Simulation summary

At the vdW-DF-cx level, substitutional platinum on the chromium site (Pt$_{\mathrm{Cr}}$) in rhombohedral CrCl$_3$ [R$\bar{3}$, no. 148] (1 in 8) shows a net spin magnetization integrated over the cell of 22 μ_B and a largest local spin magnetic moment μ$_{spin}$ of 2.960 μ_B.

At the PBEsol level, a neutral boron interstitial (B$_{\mathrm{i}}$) in Ag$_2$Zn$_3$Al$_2$ [C2/m, no. 12] (28-atom cell, from the pure elements) shows a ΔE$_f$ of 1.59 eV.

At the SCAN+rVV10 level, a neutral Al-on-Cu antisite (next to 4 Al, 6 Cu and 2 Ti) in TiCu2Al [P2/m] (36-atom cell, from the pure elements) (remark: doubtful: it includes the strain energy of another functional's geometry) shows a ΔE$_f$ of -0.68 eV.

At the r²SCAN+D3(BJ) level, ScSe$_2$ [P$\bar{1}$, no. 2] shows a V/N of 25.1 Å³ per atom.

At the SCAN+rVV10 level, substitutional lead on the titanium site (Pb$_{\mathrm{Ti}}$) (site 1 of 2) in Ti$_6$NbMoC$_4$ [R3m, no. 160] (1 in 12) shows a D(E) averaged from about 0.4 eV below to about 0.4 eV above E$_F$ of 0.644 states/eV per atom.

According to HSEsol, the (100) surface of Ba2Sr3Pd [Immm] (8.8 Å film) has a calculated VBM–CBM gap of 0.00 eV.

According to HSE12, ordered Ba$_{0.75}$Ca$_{0.25}$O [Pm$\bar{3}$m, no. 221] has a calculated VBM–CBM gap of 3.85 eV.

According to r²SCAN+rVV10, Cr$_2$AlInSe$_6$ [Cm, no. 8] has a V/N of 23.2 Å³ per atom.

According to r2SCAN, LaPt3Al2 [Cmcm] has a V/N of 18.9 Å³ per atom.

According to N12, a neutral vacant tellurium site (Va$_{\mathrm{Te}}$) in ZrPtS$_3$Te [P3m1, no. 156] (24-atom cell, from the pure elements) (remark: doubtful: it includes the strain energy of another functional's geometry) has a ΔE$_f$ of 1.58 eV.

According to r²SCANh, substitutional arsenic on the nitrogen site (As$_{\mathrm{N}}$) (next to 2 Si and 2 Sn) in Sn$_3$GeSi$_2$N$_8$ [R3m, no. 160] (1 in 16) (remark: doubtful) has a calculated largest eigenvalue gap in the neighborhood of the Fermi level of 0.515 eV and a calculated highest occupied to lowest unoccupied eigenvalue gap of 0.515 eV.

According to r²SCAN+D3(BJ)-ATM+SOC, Ir$_5$Rh$_4$ (001) [Immm, no. 71] (22.8 Å film) (remark: doubtful: it includes the strain energy of another functional's geometry) has an E$_{surf}$ of 3.29 J/m2.

At the PBEsol level, LiAlSi$_2$O$_6$ [C222, no. 21] shows a ΔE$_f$ of -2.88 eV per atom. In experiments on LiAlSi2O6 (α-spodumene, C2/c), the formation enthalpy is -3055 kJ/mol, or -3.166 eV/atom.

At the r2SCAN level, Hf$_4$Se (100) [I$\bar{4}$2d, no. 122] (4.1 Å film) shows an E$_{surf}$ of 1.81 J/m2.

At the vdW-DF2 level, ordered AlAs$_{0.4}$Sb$_{0.6}$ [Cm, no. 8] shows an electron effective mass m* of 0.10 m_0.

According to PBEsol, RuCuAl$_2$ [Fm$\bar{3}$m, no. 225] has a D(E) averaged from about 0.4 eV below to about 0.4 eV above E$_F$ of 0.419 states/eV per atom.